Calculated properties

near-interface N_O in an a-HfO2/a-InGaZn4O7 stack, at a depth of 0.7 Å in amorphous HfO2 from interface 2, 3-fold coordinated by Hf | HISS (remark: one site in one model; a metastable level in HSE06; not converged with the cell's size; the same calculation in HSE06 missed its lab check) | (+1/0) charge transition level above the a-InGaZn4O7 VBM 2.63 eV